Calculated properties

YInSe₃ in R3m by derived from perturbation theory for the dielectric response (r²SCAN) => largest principal refractive index 2.63, average transverse effective charge of indium 2.83 e